Computed values

crystal; case; functional; Wiberg bond order from Ru to the ligand's amide N; lowest Ru–O(H2O) WBI; largest Ru–O(water) Wiberg bond index
aqueous [Ru(C₄H₄NO₂)(H₂O)₅]²⁺ ion; "octahedral, doublet, ligand bound by 1 amide N; ligand, in any protonation state: succinimidate"; ωB97M-V/SMD//B3LYP-D4 with no outer waters; 0.48; 0.27; 0.42